Calculated properties

When Ca$_5$H$_5$BrCl$_9$ (P1, #1) (pair in the close arrangement) is calculated with hybrid DFT (HSE06) (remark: doubtful: it includes the strain energy of another functional's geometry), the binding energy E$_b$ of the defect pair (negative for attraction) is -0.002 eV.
When Ga$_9$TeSe$_5$S$_3$ (P31m, #157) (middle impurity pair) is calculated with r2SCAN+D3(BJ) (remark: doubtful: the reference from which the result counts may be unsound), the binding energy E$_b$ of the defect pair (negative for attraction) is -0.037 eV.
When Bi$_3$Sb$_9$Se$_{10}$Cl$_2$Te$_6$ (P1, #1) (pair in the close arrangement) is calculated with rVV10 (remark: doubtful: the reference from which the result counts may be unsound), the binding energy E$_b$ of the defect pair (negative for attraction) is -0.026 eV.
We ran r2SCAN+rVV10 on Y4IrSi7 (Cmmm) (close pair) (remark: doubtful: it includes the strain energy of another functional's geometry) and found that its binding energy E$_b$ of the defect pair (negative for attraction) is 3.062 eV.
We ran HISS on Ga$_2$Zn$_6$SrBa$_5$ (P1, #1) (pair in the close arrangement) (remark: doubtful: it includes the strain energy of another functional's geometry) and found that its binding energy E$_b$ of the defect pair (negative for attraction) is 0.033 eV.
When Zn$_6$Hg$_2$Se$_5$STe$_2$ (P1, #1) (pair in the close arrangement) is calculated with Stillinger-Weber (force field), the binding energy E$_b$ of the defect pair (negative for attraction) is -0.085 eV.
When BiSb11Te12 (P-3m1) (middle pair) is calculated with r2SCANh (remark: doubtful: it includes the strain energy of another functional's geometry), the binding energy E$_b$ of the defect pair (negative for attraction) is 0.001 eV.
We ran DFT (LDA) on Cu10Sn5Te13I2 (Cm) (middle pair) (remark: doubtful: it includes the strain energy of another functional's geometry) and found that its binding energy E$_b$ of the defect pair (negative for attraction) is -0.516 eV.